Computed values

With r²SCAN on HSE06 geometries, we obtain for Os_Ti in tetragonal SrTiO3 (charge 0, spin 1, about C1 symmetry, nucleus: Ti with 6 O at 1.89 to 2.02 Å, 3.94 Å from the atom with the most spin) (remark: hardly checked against measurements for such a metal; some of the distortion may be the host's own; in a test radical the isotropic part was over 25% off the all-electron value) a ⁴⁷Ti isotropic hyperfine coupling constant of 1.04 MHz and an A_dip(⁴⁷Ti) (A∥ = A_iso + 2A_dip) of -0.13 MHz.
With RPBE//rev-vdW-DF2, we obtain for the bond-breaking step MoOF4* → MoOF3* + F* on boron-precovered molybdenum (110), 23.2 B nm⁻² (slab cell with a surface area of 1.12 nm²) (remark: DFT didn't follow the whole path) an activation energy from the adsorbed reactant of 0.22 eV and an apparent activation energy relative to the gas-phase reactant of 0.27 eV.
Calculations on HCOOH(ads) → HCOO(ads) + H(ads) on acetylacetonate-covered Rh(111) (1.9 ligands/nm²) (1.57 nm² cell, acac: acetylacetonate) with harmonic transition-state theory on RPBE//rev-vdW-DF2 (remark: any barrier to entering the layer is left out) yield a base-10 logarithm of the reaction probability per incident gas molecule at 300 °C, if not blocked by the layer of -6.8.
With LAK on r²SCAN geometries, we obtain for a Ga atom (bonded to 5 O; 3.12 Å from the defect) at an O vacancy holding two H (charge 0; as two H on metals; the missing O was bonded to 2 Ga and 1 Zn; nearest metals Ga at 1.7 Å, Ga at 1.9 Å, Zn at 2.0 Å, Zn at 3.0 Å and Ga at 3.1 Å) in amorphous ternary oxide containing gallium and zinc in a mole ratio of 2 to 1 (remark: such values missed their lab check; a learned potential made the glass) a ⁷¹Ga quadrupole coupling C_Q (eQV_zz/h) of 19.9 MHz.
With transition-state theory on r²SCAN+rVV10, we obtain for the reaction Si-O + H2 → Si-H + H-O of one molecule with one Si-O bond in amorphous SiO2 of ordinary density, built by bond switching (at one 1.64 Å bond picked for a low product, with the attacked Si bonded to 4 O, and the leaving O to 2 Si at an angle of 143° to the bond) (remark: not checked against measurements; the glass is a bond-switching model; no tunnelling or back reaction) a pre-exponential factor including the ZPE term at 900 °C (log10 of the value in s⁻¹) of 8.8.
With HSE06, we obtain for the Si dangling bond with one Ge, one O and one Si neighbour near the interface of HfO2/SiO2 on (001)-oriented Si0.5Ge0.5 strained to Si (0.7 Å into the Si0.5Ge0.5 from interface 1, the upper (001) face of Si0.5Ge0.5 against SiO2, total charge 0, reaction: Si• + HCl → Si-Cl + H) (remark: one path at one site in one model; not checked against measurements) a total-energy change from separated reactants to separated products of 0.75 eV.
Calculations on RuSi (Pm-3m, No. 221) ((110)[001] shear with a fixed superimposed hydrostatic pressure of 8 GPa, other stresses relaxed to their hydrostatic values, stress and strain in excess of the hydrostatic preload) with r²SCAN (remark: past the first instability in r2SCAN) yield a length of the most stretched Ru–Si bond at 35% shear strain of 3.133 Å.
Calculations on orthorhombic Pca2₁ Hf0.5Zr0.5O2 (+1% biaxial strain relative to the polar phase's (011) plane, lowest-energy orientation for this phase, one Hf16Zr16O64 SQS cell) with LDA (remark: not checked against measurements) yield a shortest axis of the pseudocubic unit cell of 4.997 Å, a middle pseudocubic lattice parameter of 5.021 Å and a longest edge of the pseudocubic cell of 5.250 Å.
Calculations on outward N diffusion at Si-terminated C54 TiSi2(111) (axes a < b < c, 1.5 N atoms/nm², from its most stable site 2.15 to 4.3 Å deep to that up to 2.15 Å deep) with BEEF-vdW on rescaled rev-vdW-DF2 geometries (remark: not checked against measurements; the clean surface is partly reconstructed; not the effective barrier, as the route passes a lower minimum that would trap the atom) yield an ETS − EIS without zero-point energy of 0.51 eV.
Calculations on an unsupported (011) nanosheet comprising 16 cationic layers of orthorhombic Pca21-Hf0.5Zr0.5O2 ([001] polar axis, Hf and Zr on alternating atomic planes, pristine surfaces) with r²SCAN+rVV10 (remark: not checked against measurements; it may have no barrier to the lower form; only metastable) yield a cation Bader charge averaged over cation layer 1 (layer 1 at the positive polar face) of 2.59 e, a cation Bader charge averaged over cation layer 2 (layer 1 at the positive polar face) of 2.66 e, a cation Bader charge averaged over cation layer 3 (layer 1 at the positive polar face) of 2.66 e, a cation Bader charge averaged over cation layer 4 (layer 1 at the positive polar face) of 2.67 e, a cation Bader charge averaged over cation layer 5 (layer 1 at the positive polar face) of 2.67 e and a cation Bader charge averaged over cation layer 6 (layer 1 at the positive polar face) of 2.67 e.
With r²SCAN+rVV10, we obtain for zinc blende Al0.67Sc0.33N with Mg on 4.17% of the cation sites and Ti on 4.17% of the cation sites (stress-free, one quasi-random Al28Sc16Ti2Mg2N48 cell) an effective coordination number around Ti of 4.0, a mean bond length of titanium atoms of 1.930 Å, an effective coordination number around N of 3.8 and a mean bond length of nitrogen atoms of 1.957 Å.
Calculations on a Zn atom (bonded to 4 O; 3.82 Å from the defect) at an O vacancy (charge 0; the missing O was bonded to 2 Ga and 2 Zn; nearest metals Zn at 1.5 Å, Ga at 1.5 Å, Zn at 2.3 Å, Ga at 2.3 Å and Ga at 3.5 Å) in amorphous mixed oxide of indium, gallium and zinc in the atomic proportions 1:3:2 with r²SCAN (remark: not checked against measurements; a learned potential made the glass; with the core hole its sign may differ) yield an initial-state Zn 1s core-level binding energy shift relative to the Zn average in the defect-free film of 0.13 eV and an initial-state ΔBE(Zn 1s) vs. the same atom without the defect of 0.32 eV.